Computed values

bare Si(100) in the p(2×2) buckled-dimer reconstruction, surface Si atom (bonded to 3 Si, and to Co of the adsorbate; 0.2 Å below the adsorbate-free surface's top heavy atom) beside intact adsorbed CoCp(CO)2, adsorbate coverage of 0.85 per nm²; r²SCAN ΔSCF on r²SCAN+rVV10 geometries (remark: its lab check passed, but had no case like this; partly dissociated, with a bond stretched by over 18%); Si 2p3/2 binding energy (referenced to the vacuum level of the adsorbate-free surface, calibrated to one measured line): 103.89 eV; Si 2p3/2 chemical shift referenced to the substrate's own Si 2p3/2 line: -0.36 eV; initial-state contribution to the substrate-referenced silicon 2p3/2 binding-energy shift: -0.33 eV; ΔBE_final(Si 2p3/2) vs. substrate peak: -0.03 eV
clean NiSi(010) slab (Miller indices referred to the Pnma cell with b shortest), surface Si atom (bonded to 4 Ni and Si, and to C of the adsorbate; 0.1 Å above the adsorbate-free surface's top heavy atom) beside intact adsorbed EtCOOH, adsorbate coverage of 0.89 per nm²; r²SCAN ΔSCF on r²SCAN+rVV10 geometries (remark: its lab check passed, but had no case like this; the thin slab distorts; the surface is metastable, as it has a lower form; at best metastable, as a reacted form is lower; a bond of the surface opens); Si 2p3/2 XPS peak position on a Fermi-referenced binding-energy scale calibrated with one measured line: 99.16 eV; Si 2p3/2 chemical shift referenced to the substrate's own Si 2p3/2 line: -0.41 eV; initial-state contribution to the substrate-referenced silicon 2p3/2 binding-energy shift: -0.47 eV; ΔBE_final(Si 2p3/2) vs. substrate peak: 0.06 eV